Computed values

When Ti3NiAl2O in Fd-3m is calculated with r2SCAN, the 3d-projected electron count per Ti site in the occupied bands is 2.9, the centre of gravity of the occupied Ti 3d states with respect to the Fermi energy is -1.83 eV, the 3d-projected electron count per Ni site in the occupied bands is 8.9, the centre of gravity of the occupied Ni 3d states with respect to the Fermi energy is -2.39 eV, the 3p-projected electron count per Al site in the occupied bands is 2.6 and the centre of gravity of the occupied Al 3p states with respect to the Fermi energy is -3.18 eV.
When YHBr2 in R3m is calculated with r²SCAN+rVV10, the 4d-projected electron count per Y site in the occupied bands is 1.9, the 1s-projected electron count per H site in the occupied bands is 1.2, the VBM-referenced center of mass of the occupied H 1s partial DOS is -2.30 eV, the 4p-projected electron count per Br site in the occupied bands is 5.3 and the VBM-referenced center of mass of the occupied Br 4p partial DOS is -2.11 eV.
When La4ZnAl2 in R-3m is calculated with r2SCAN, the 3p-projected electron count per Al site in the occupied bands is 2.2 and the centre of gravity of the occupied Al 3p states with respect to the Fermi energy is -1.16 eV.
We ran r²SCAN+rVV10 on LaIrSb2 in Cmmm and found that its 5s-projected electron count per Sb site in the occupied bands is 1.6, its centre of gravity of the occupied Sb 5s states with respect to the Fermi energy is -10.11 eV, its 5p-projected electron count per Sb site in the occupied bands is 3.3 and its centre of gravity of the occupied Sb 5p states with respect to the Fermi energy is -3.80 eV.